PBEsol ΔSCF on r²SCAN geometries gives a vacancy of Ga in zinc-blende GaSb (space group F-43m) (charge -3, atom: Sb with 3 Ga at 2.63 to 2.64 Å, 2.3 Å from the defect) (remark: such values missed their lab check, which had only other elements; one k-point can split like atoms by about 0.3 eV) a Sb 3d binding energy shift with respect to the pristine bulk of -0.97 eV.